First-principles data

With PBE0-D3(BJ)//ωB97X-D3(BJ), we obtain for the gas-phase dissociative electron attachment e⁻ + MnBr → Mn + Br⁻ (remark: not checked against measurements) a thermochemical threshold energy at 0 K of -0.07 eV.
Calculations on the gas-phase dissociative ionization e⁻ + InBr3(C2H4) → InBr2(C2H4) + Br⁺ + 2 e⁻ with ωB97M-V//ωB97X-D3(BJ) (remark: not checked against measurements) yield a thermochemical threshold energy at 0 K of 14.99 eV.